First-principles data

[DD-r²SCAN] zinc-blende GaAs [F-43m], O on As's site next to interstitial H, in its lowest form at each charge: Ω_rel for q = +2 with E_F at the valence-band maximum = 9.7 Å^3, V_rel (q = +2, E_F = CBM) = 46.0 Å^3, min. slope of formation energy vs. (001) biaxial tensile strain across orientational variants of the defect, q = +2, E_F = VBM = -80 meV/%, maximum dE_f/dε over defect orientations for biaxial tensile strain in the (001) plane, q = +2, E_F at the VBM = 4 meV/%, lowest slope of formation energy vs. tensile strain among defect orientations, uniaxial stress along [110], charge +2, Fermi level at the valence band maximum = -42 meV/%, max ∂E_form/∂ε for [110] uniaxial stress, tension positive, maximum taken over orientations, charge state q = +2, ε_F = VBM = 40 meV/%
[rev-vdW-DF2//r²SCAN+rVV10] clean W(110), reaction Hf(NMe2)4 → C8H23HfN4* + H* (by C-H scission; Hf(NMe2)4 = tetrakis(dimethylamido)hafnium) at a full inhibitor layer of methanethiol (bound by MeSH → CH3S* + ½ H2; 8.1 per nm²), 1.48 nm² cell (remark: not checked against measurements; a product has no bond to the surface, and might desorb): ΔE, separated reactants → adsorbed products = 1.26 eV